Calculated properties

Compound  Case  Method  Remark  E_ads = E(surface + reactant) − E(surface) − E(reactant) [eV]  ΔE_rxn from isolated reactants to product [eV]
α-cristobalite SiO₂(101) at 4.9 NH₂/nm²  etch step (*O)3Si(NH2) + HF(g) → (*O)2SiF(NH2) + *OH (HF breaking the Si-O back bond), 1.63 nm² cell  HSE06-D3(BJ)//r2SCAN+rVV10 with a CCSD(T) cluster correction  not checked against measurements; the surface is metastable, as it has a lower form  -0.63  0.29